* rhombohedral diyttrium trisulfide (R-3c), spin-restricted: r2SCAN+rVV10 enthalpy of formation -2.40 eV per atom; vs measured: Y2S3 (P21/m): formation enthalpy = -1180 kJ/mol (298 K)
* monoclinic ordered Hg0.5Zn0.5F2 (C2/c): r²SCAN enthalpy of formation -2.08 eV per atom
* Ni3In2 (P63/mmc), no spin: r2SCAN+rVV10 enthalpy of formation -0.16 eV per atom
* hexagonal KGd4H3Br8 (P-6m2): r²SCAN enthalpy of formation -1.71 eV per atom
* VSb3S6 (P21/m): r2SCAN+rVV10 enthalpy of formation -0.54 eV per atom
* monoclinic In2Ge2S3 (Cm): r2SCAN+rVV10 enthalpy of formation -0.21 eV per atom
* monoclinic Cu2TaO3 (P2/c): r²SCAN enthalpy of formation -1.88 eV per atom
* trigonal NiPd3Cu2 (P-3m1): GGA-PBEsol enthalpy of formation -0.03 eV per atom
* Zn3O2(CO3) (P2/m): r2SCAN+rVV10 enthalpy of formation -1.58 eV per atom
* Na3LiFe4O12 (R-3): r²SCAN enthalpy of formation -1.52 eV per atom
* monoclinic Ir3BSb (P21/m): r2SCAN+rVV10 enthalpy of formation -0.11 eV per atom
* tetragonal CaMnTiN3 (P4/nmm): r²SCAN enthalpy of formation -1.16 eV per atom
* YOsO4 (P21): HSE enthalpy of formation -2.16 eV per atom
* tetragonal Sb3Te7 (I4/mmm): r2SCAN+rVV10 enthalpy of formation 0.09 eV per atom
* trigonal Mo3O5 (P-3c1): r2SCAN+U enthalpy of formation -1.93 eV per atom
* orthorhombic ZnAl2TiS6 (Imma), spin-restricted: r2SCAN+rVV10 enthalpy of formation -1.27 eV per atom